Computed values

Ra2SrCl6 (#174)
functional: r²SCAN+rVV10
remark: without LO-TO splitting
highest phonon wavenumber at q = 0 (without LO–TO splitting): 225 cm⁻¹

InZrS2 (#187)
functional: DFT-r2SCAN
remark: the magnetic order is undecided
maximum magnetic moment on an individual atom: 0.26 μB
magnetization: 0.07 T
modulus of the electron spin polarization P(E_F): 49 %
energy of the lowest non-ferromagnetic order relative to the ferromagnetic state: 3.6 meV per magnetic atom

BaCu2Te2 (#62)
functional: DFT-r2SCAN
D_calc: 6.67 g cm⁻³
decomposition energy (negative if stable): 28 meV atom⁻¹
cohesive energy: 3.74 eV per atom

LaCo3Ni2 (#191)
functional: DFT-r2SCAN
root mean square Fermi velocity: 3.32 10⁵ m/s
majority-minus-minority spin difference in the squared Drude plasma frequency Δ(ω_p²): 3.7 eV²